Calculated properties

Calculations on Mo3Cr2 (P4/mmm) with r2SCAN meta-GGA yield a cell volume per atom of 14.0 Å³ per atom. With PET-OMat-S (machine-learned potential), we obtain for AgCuBrI (P3m1) a cell volume per atom of 29.3 Å³ per atom. With GGA-PBEsol, we obtain for TcPt3O6 (Cmmm) ((010) plane strained biaxially by -3%) a cell volume per atom of 10.9 Å³ per atom. With HSE06 hybrid DFT, we obtain for AgPd3Au2Sn8 (Pm) a cell volume per atom of 22.4 Å³ per atom. With SOGGA11, we obtain for ordered InP0.4As0.6 (I-4m2) ((110) plane strained biaxially by +0.8%) a cell volume per atom of 28.0 Å³ per atom. Calculations on ordered Cs0.5Rb0.5O (C222_1) (ordered, space group C2, 75% unlike pairs) with r2SCAN meta-GGA yield a cell volume per atom of 24.3 Å³ per atom. With HSE12, we obtain for MnCo2Al (Fm-3m) (remark: doubtful) a cell volume per atom of 13.8 Å³ per atom. Calculations on Hf3Co2Ni2Si5 (Pmm2) with MACE-MPA-0 (machine-learned potential) yield a cell volume per atom of 15.4 Å³ per atom. With SevenNet-0 (machine-learned potential), we obtain for M-EuTaO4 a cell volume per atom of 13.3 Å³ per atom. Calculations on Nb2Ga (I4/mmm) with DFT-LDA yield a cell volume per atom of 16.3 Å³ per atom. Calculations on Al8N4AsP3 (Cm) (+0.75% axial strain in the [010] direction) with PET-OMAD-S (machine-learned potential) yield a cell volume per atom of 14.8 Å³ per atom. Calculations on BaPtPb3 (I4mm) with PET-OMat-S (machine-learned potential) yield a cell volume per atom of 31.0 Å³ per atom.